Simulation summary

We ran r2SCAN+rVV10 with HSE06 band edges on P42/mnm GeO2(110) on F-43m CdSe(110) and found that its VBM of GeO<sub>2</sub> relative to CdSe is -2.13 eV and its CBM of GeO<sub>2</sub> relative to CdSe is 0.234 eV.

When Rh (111) deposited on Al<sub>2</sub>O<sub>3</sub> (11−20) (corundum type) is calculated with r2SCAN+rVV10, the interfacial separation is 1.95 Å.

When the Fe<sub>3</sub>Si (100) [Fm-3m]/Ru (10-10) [P6<sub>3</sub>/mmc] interface, coincidence cell 2 is calculated with r2SCAN+rVV10, the W<sub>sep</sub> is 5.33 J/m2, the closest atomic contact across the interface is 2.45 Å and the work function difference (Fe<sub>3</sub>Si minus Ru) is -0.510 eV.

We ran r2SCAN+rVV10 with HSE06 band edges on C2/m CuAl(001) on I-42d CuAlTe2(001) (remark: this method failed a lab check: a barrier's change between two metals on one substrate) and found that its n-type Schottky barrier height is 1.72 eV and its p-type Schottky barrier height is 0.394 eV.